DFT results

MACE-MPA-0 (machine-learned potential) run on Ba2GaTaO6 in Fm-3m finished: volume = 13.6 Å³/atom
optB86b-vdW run on TaNb2P3 in Cm finished: computed band gap = 0.00 eV
r²SCAN run on LiVBr4 in I41md finished: magnetic moment = 0.33 μB/atom
SevenNet-l3i5 (machine-learned potential) run on RbLiTa2O6 in P4/mmm finished: lowest optical phonon at the zone centre (negative if imaginary) = -202.5 cm⁻¹